Calculated properties

* clean (-111) face of HfO2 in the monoclinic phase, surface Hf atom (bonded to 6 O, and to N of the adsorbate; 0.8 Å below the adsorbate-free surface's top heavy atom) beside intact adsorbed SiMe3(NMe2), surface coverage 0.76 nm⁻²: r2SCAN on r2SCAN+rVV10 geometries atoms-in-molecules (AIM) charge on Hf in the ground state 2.64 e, Bader atomic charge q(Hf) in the core-hole final state, hole charge counted 2.76 e